| Formula | Case | Method | Remark | Result |
|---|---|---|---|---|
| amorphous oxide of Ga and Zn in the atomic ratio 5:1 | O atom (bonded to 3 Ga at 1.80 to 1.93 Å), defect-free, quenched sample 3 | LAK on r2SCAN geometries | such values missed their lab check; a learned potential made the glass | ¹⁷O quadrupole coupling C_Q (eQV_zz/h) 5.09 MHz |
| ScF3(100) at its fivefold site | ligand transfer F* + SiCl2(CH3)2 → Cl* + SiFCl(CH3)2, which hands Cl to a top Sc atom (originally bonded to 5 F), 1.62 nm² cell | r2SCAN+rVV10 | this method missed its lab check on barriers; a more strongly bound state lies off this path | overall barrier height with desorption, max(E_j − E_i) for state j after state i 0.68 eV |
| F-terminated Si(100)-(2×1) (one F per dimer atom) | N atom (in C8H24N4Zr; bonded to 2 C and Zr; one of 2 alike) of reacted Zr(NMe2)4 (split into C4H12F2N2Zr (with F2 from the slab, with no bond to the surface) and 2 × C2H6N (on Si)), coverage 0.85 per nm² | r2SCAN+rVV10 | other products may be lower | distance from N to its nearest bonded C neighbour 1.44 Å; max. N-C bond distance 1.45 Å; bond length d(N-Zr) 2.05 Å; height above the topmost non-hydrogen atom of the adsorbate-free surface 2.9 Å |
| reaction Ru(dmbd)(CO)3* → Ru(dmbd)(CO)2* + CO* on Al-terminated RuAl(100) precovered with 1.9 CH3CH(CH2)CH3 per nm² | 1.61 nm² cell, dmbd: 2,3-dimethylbutadiene | harmonic transition-state theory on r2SCAN+rVV10//rev-vdW-DF2 | the same calculation in rev-vdW-DF2 missed its lab check on clean surfaces' barriers; the saddle has no imaginary mode on a rigid slab; any barrier to entering the layer is left out; may be too fast, as any rise to the separated fragments isn't counted | log₁₀ of the reaction probability per gas-surface collision at 300 °C, without blocking by the layer -0.3 |